Calculated properties

compound, space group, system, theory, computed band gap [eV]
TiRhAs, -, "(110) film, about 8 Å thick (on the ordered crystal's own axes), with Sb for the outermost As", HSE06, 0.43
(100) LaTiSb2 surface, P4/nmm, film thickness 12.7 Å, HSE06, 0.00